Simulation summary

At the PET-OMAD-S (machine-learned potential) level, the (100) surface of TaAs (I41md) (5.2 Å film) shows a surface energy of 2.5 J/m2.